Calculated properties

crystal; space group; case; functional; remark; result
Al_Mo defect 5.0 Å beneath the Si-terminated surface of tetragonal MoSi₂(112); -; -; BEEF-vdW on rescaled rev-vdW-DF2 geometries; the same calculation in rev-vdW-DF2 missed its lab check on pure metals; substitution energy (Al taken from solid Al, Mo returned to solid Mo) 2.86 eV
polar Pca2₁ Hf₀.₅Zr₀.₅O₂ containing Bi on 12.5% of cation sites together with compensating O-site vacancies on 3.12% of O sites; -; zero stress, one Hf₁₄Zr₁₄Bi₄O₆₂ special quasirandom structure (SQS); hybrid DFT (HSE06); not checked against measurements; computed band gap (counting any defect levels) 3.79 eV
gas-phase DEA reaction C₂F + e⁻ → CF + C⁻; -; parent molecule: fluoroethynyl radical; ωB97M-V//ωB97X-D3(BJ); not checked against measurements; thermochemical threshold energy at 0 K 3.94 eV
In-doped wurtzite Al₀.₇₅Sc₀.₂₅N with In on 8.33% of cation sites; -; zero stress, one Al₃₂Sc₁₂In₄N₄₈ special quasirandom structure (SQS); hybrid DFT (HSE06); this method missed its lab check; computed band gap (counting any defect levels) 4.44 eV
InGaZnO₄ in the amorphous phase; -; "Zn atom (neighbours O at 1.90, 1.96 and 1.99 Å; H at 1.63 Å; nearest metal Ga at 2.95 Å; 1.63 Å from the defect) at an O vacancy holding one H (charge +1; as H on metal; the missing O was bonded to 3 In and 1 Zn; nearest metals Zn at 1.8 Å, In at 2.2 Å, In at 2.3 Å, In at 2.5 Å and Zn at 3.0 Å)"; HSE06 ΔSCF on r²SCAN geometries; "not checked against measurements; a learned potential made the glass; without the cell's charged background, about 0.2 eV higher per unit of positive charge"; core-level Zn 2p binding-energy shift (relative to its element's mean in the defect-free film) 0.62 eV
O2 adsorbed on bare CoSi2(111), ending in a Si-Co-Si trilayer; -; coverage 0.91 per nm², intact; RPBE; "at best metastable, as a reacted form is lower in r2SCAN+rVV10; a bond of the surface opens"; shortest bond from adsorbate O to surface Si 1.72 Å
cubic Al; Fm3̄m; complex of off-centre F_Al with one N interstitial, supercell: 108 sites, separation: 2.72 Å, shared host neighbors: none, Al neighbors: 3 for F, 3 for N; RPBE on rescaled r²SCAN geometries; "not checked against measurements; takes r2SCAN's k-mesh correction, which is too large for this functional; may include binding to the vacancy beside F; the interaction reaches far, so further shells and periodic images may matter"; binding energy (positive if they attract) -0.505 eV
In-doped wurtzite GaN with In on 33.3% of cation sites; -; 0 GPa, Ga₃₂In₁₆N₄₈ quasirandom supercell, single configuration, one polar domain; r²SCAN+rVV10; not checked against measurements; "elastic constant C11 303 GPa; elastic constant C12 128 GPa; elastic constant C13 100 GPa; elastic constant C33 328 GPa; elastic constant C44 76 GPa"
diamond cubic Si; -; C–S defect pair (Cᵢ–S_Si), +1 charge state, S = 1/2, symmetry close to Cs; PBEsol on HSE06 geometries; another electronic state than HSE06's; "net spin on all the C atoms 0.10 electrons; net spin on all the S atoms 0.01 electrons; net spin on all the Si atoms 0.90 electrons"
Ga/1H-MoS₂ free-standing monolayer with a four-S vacancy cluster made of two adjacent empty columns (one Ga atom); -; adsorption configuration, supercell of 77 atoms excluding the adatom; HSE06+rVV10 on r²SCAN+rVV10 geometries; -; "highest filled level relative to the vacuum (on the atom's side) -5.94 eV; lowest empty level relative to the vacuum (on the atom's side) -4.76 eV"
hexagonal ScRuGe; P6̄2m; r2SCAN-optimized geometry; r²SCAN + Boltzmann transport with a constant relaxation time; "this method missed its lab check on Hall coefficients for a constant mean free path; the mean Hall coefficient's sign depends on the scattering that is assumed; so anisotropic that a polycrystal's value can lie far from the mean; numerically unsure, as it hardly conducts in one direction"; "ordinary weak-field Hall coefficient at 295 K (negative if electron-like) (field along a) 1.97 ×10⁻¹⁰ m³/C; ordinary weak-field Hall coefficient at 295 K (negative if electron-like) (field along c) 38.5 ×10⁻¹⁰ m³/C; ordinary weak-field Hall coefficient at 295 K (negative if electron-like) (averaged over directions) 14.1 ×10⁻¹⁰ m³/C"
gas-phase ion-pair formation e⁻ + InF3(NHMe2) → InF3⁻ + HNMe2⁺ + e⁻; -; -; B2GP-PLYP-D3(BJ)//ωB97X-D3(BJ); not checked against measurements; thermochemical threshold energy at 0 K 7.41 eV